When RbKAuSb [Ama2, #40] is calculated with r2SCAN (remark: doubtful), the harmonic average of the effective mass of holes over crystal directions is 1.252 m₀.